Simulation summary

alpha-quartz SiO2 (P3221), (0001) surface, 9.1 Å film by DFT-PBE => E_vac − E_VBM 8.4 eV [measured: SiO2 (amorphous): ionisation energy 9.4 eV]
(010)-oriented MgCdZn4O6 surface (No. 8), 5.0 Å film by DFT-PBE => E_vac − E_VBM 6.4 eV
LiGaS2 (R3m), Pb substituting for Li, 1 in 7 by revPBE (remark: doubtful: it includes the strain energy of another functional's geometry) => ΔE_sub 2.3 eV
PbCdTe2 (R-3m) by DFT-PBE (remark: doubtful) => mean density of states in a window of roughly ±0.2 eV centred on EF 0.117 states/eV per atom